Computed values

the elementary step NHN* + * → N2* + H* on Ru(10-11) was studied in optB88-vdW//rev-vdW-DF2 (remark: the same calculation in rev-vdW-DF2 missed its lab check), where its forward activation barrier from the adsorbed reactant equals 0.88 eV.
Within r²SCAN+rVV10//rev-vdW-DF2, the Mo(111) surface reaction CpH_ads → Cp_ads + H_ads (remark: the same calculation in rev-vdW-DF2 missed its lab check) is found to have a forward activation barrier from the adsorbed reactant of 0.45 eV and a transition-state energy relative to the gas-phase reactant of -2.14 eV.
the reaction CCHCHCHCCH2CH2CO* → CCHCHCHCCHCH2CO* + H* on Rh(111) was studied in RPBE//rev-vdW-DF2, where its forward activation barrier from the adsorbed reactant equals 0.88 eV.
Within rev-vdW-DF2, AlH(CH3)2(a) → Al(CH3)2(a) + H(a) on the Al-terminated (110) face of Al3Ti (remark: this method missed its lab check) is found to have a forward activation barrier from the adsorbed reactant of 0.39 eV and a transition-state energy relative to the gas-phase reactant of -1.10 eV.
the bond-breaking step that turns adsorbed HCN into adsorbed CH plus nitrogen adatom on Co/Si-terminated CoSi(100) was studied in optB88-vdW//rev-vdW-DF2 (remark: the same calculation in rev-vdW-DF2 missed its lab check), where its forward activation barrier from the adsorbed reactant equals 1.33 eV and its transition-state energy relative to the gas-phase reactant equals 0.12 eV.
Ir(111): cyclo[CH2CH2CH2CH2CH2]* → cyclo[CH2CH2CH2CH2CH]* + H* was studied in optB88-vdW//rev-vdW-DF2 (remark: the same calculation in rev-vdW-DF2 missed its lab check), where its forward activation barrier from the adsorbed reactant equals 0.69 eV and its transition-state energy relative to the gas-phase reactant equals 0.00 eV.
the decomposition of adsorbed Si(CH3)2(OC(CH3)(CHC(CH3)(O))) to adsorbed acetylacetonate and adsorbed Si(CH3)2 on Co(0001) (acac: acetylacetonate) was studied in rev-vdW-DF2 (remark: this method missed its lab check), where its forward activation barrier from the adsorbed reactant equals 0.69 eV.
the reaction CH2C* → CH2* + C* on Si-terminated C54-TiSi2(111) was studied in rev-vdW-DF2 (remark: this method missed its lab check), where its forward activation barrier from the adsorbed reactant equals 1.28 eV.
splitting of Al(CH3)2Cl* into Al(CH3)Cl* + CH3* on the mixed aluminum/nickel-terminated NiAl(110) surface was studied in RPBE//rev-vdW-DF2, where its forward activation barrier from the adsorbed reactant equals 0.32 eV and its transition-state energy relative to the gas-phase reactant equals 0.06 eV.
Within optB88-vdW//rev-vdW-DF2, the reaction SiBr3N(CH3)2* → N(CH3)2* + SiBr3* on Si-terminated tetragonal MoSi2(112) (remark: the same calculation in rev-vdW-DF2 missed its lab check; only an estimate, as no saddle converged) is found to have a forward activation barrier from the adsorbed reactant of 0.86 eV and a transition-state energy relative to the gas-phase reactant of -0.26 eV.
PF* dissociation to F* and P* on the Si-terminated NiSi2(111) surface was studied in rev-vdW-DF2 (remark: this method missed its lab check), where its forward activation barrier from the adsorbed reactant equals 0.41 eV.
splitting of SiClCH2CHCH2* into CH2CHCH2* + SiCl* on the mixed nickel/silicon-terminated NiSi(111) surface was studied in RPBE//rev-vdW-DF2 (remark: the surface itself rearranges), where its forward activation barrier from the adsorbed reactant equals 0.95 eV.